First-principles data

According to r2SCAN meta-GGA, orthorhombic ScFeRu (space group Imma, no. 74) has an unscreened Drude plasma frequency ħω_p of 3.88 eV, a lowest unscreened intraband plasma energy over electric-field directions of 3.37 eV, a lowest bulk plasmon energy of 9.46 eV, a plasmonic quality factor −ε1/ε2 at 633 nm of 0.21, a fraction of incident sunlight absorbed by an opaque specimen of 37 % and a fraction of daylight transmitted by a 10-nm-thick film of 18 %.

At the r2SCAN meta-GGA level, Zr3OsCu (space group Cmcm) shows an unscreened Drude plasma frequency ħω_p of 3.19 eV, a lowest unscreened intraband plasma energy over electric-field directions of 2.68 eV, a lowest bulk plasmon energy of 17.32 eV, a fraction of incident sunlight absorbed by an opaque specimen of 41 %, a fraction of daylight transmitted by a 10-nm-thick film of 21 % and a bandwidth of hyperbolic dispersion of 0.00 eV.